Calculated properties

crystal & symmetry & case & functional & remark & Ge 2p core-level shift relative to the perfect crystal [eV] \\
\hline
diamond-cubic germanium & Fd$\bar{3}$m & substitutional yttrium impurity, at the measured lattice, charge +1, atom: Ge with 3 Ge at 2.40 to 2.63 Å and 1 Y at 2.69 Å, 2.6 Å from the defect & HSE06 ΔSCF on r²SCAN geometries & such values missed their lab check; one k-point can split like atoms by about 0.3 eV & -0.40 \\